DFT results

formula	symmetry	method	remark	energy of formation [eV per atom]
monoclinic Li<sub>2</sub>CdThTe<sub>4</sub>	P2/m	MS0	doubtful: it includes the strain energy of another functional's geometry	-0.89
cubic CuGaAl	F-43m	MACE-MPA-0 (machine-learned potential)	-	-0.14
monoclinic LaYMo<sub>2</sub>N<sub>6</sub>	Pm	DFT-HSE06	-	-0.91
tetragonal ScMn<sub>2</sub>Si<sub>2</sub>	I4/mmm	DFT-HSE06	doubtful	-0.43
monoclinic Cu<sub>2</sub>HfS<sub>3</sub>	P2<sub>1</sub>/m	DFT-PBEsol	-	-0.92
rhombohedral Cd<sub>6</sub>HgSe<sub>3</sub>Te<sub>4</sub>	R3m	DFT (LDA)	doubtful: it includes the strain energy of another functional's geometry	-0.37
BaPtZn2Sn	I4mm	MS0	-	-0.53
cubic W<sub>3</sub>Co	Pm-3n	DFT-r2SCAN	-	0.19
tetragonal Na<sub>2</sub>PbGeTe<sub>4</sub>	I-42m	DFT-PBEsol	-	-0.44
trigonal MgPd<sub>3</sub>Co<sub>2</sub>	P-3m1	DFT-HSE06	-	-0.55
triclinic MgCdSeS	P1	rev-vdW-DF2	doubtful: it includes the strain energy of another functional's geometry	-0.98
tetragonal HfCr<sub>2</sub>N	P4/nmm	DFT-HSE06	-	-0.26